First-principles data

Calculations on AlGa<sub>2</sub>P<sub>3</sub> (Cm) with AM05 yield a formation energy from the elements of -0.43 eV per atom.
With GGA-PBE, we obtain for As<sub>4</sub>CdIn<sub>4</sub>Se (R3m) a formation energy from the elements of -0.31 eV per atom.
Calculations on HfZrTiO6 (Imm2) with GGA-PBE yield a formation energy from the elements of -3.13 eV per atom.
With vdW-DF, we obtain for Hf<sub>2</sub>KLaO<sub>6</sub> (P4/mmm) (remark: doubtful: it includes the strain energy of another functional's geometry) a formation energy from the elements of -3.49 eV per atom.
Calculations on GeSi<sub>3</sub>Ti<sub>3</sub>Zr (Pm) with r²SCAN yield a formation energy from the elements of -0.78 eV per atom.
Calculations on wurtzite AlN with rVV10 yield a formation energy from the elements of -1.54 eV per atom. In the lab, it shows a formation enthalpy of -76.1 kcal/mol, or -1.65 eV/atom (298 K, dissociation pressure).
With PET-OMat-S (machine-learned potential), we obtain for CuIn<sub>2</sub>Ni<sub>3</sub> (P-6m2) a formation energy from the elements of 0.01 eV per atom.
With GGA-PBE, we obtain for BaO<sub>6</sub>SrZr<sub>2</sub> (Amm2) (initial symmetry: Cm (No. 8)) a formation energy from the elements of -3.29 eV per atom.
With DFT-LDA, we obtain for AlInN<sub>4</sub>Sc<sub>2</sub> (Pmmm) a formation energy from the elements of -1.50 eV per atom.
With PET-OMat-S (machine-learned potential), we obtain for Fe9Pt2Ge (Cmmm) a formation energy from the elements of -0.08 eV per atom.
Calculations on O<sub>6</sub>Pb<sub>2</sub>TiZr (P4/mmm) with GGA-PBEsol yield a formation energy from the elements of -2.47 eV per atom.
With r²SCAN, we obtain for NiSbSn<sub>8</sub> (C222) (remark: doubtful: it includes the strain energy of another functional's geometry) a formation energy from the elements of 0.10 eV per atom.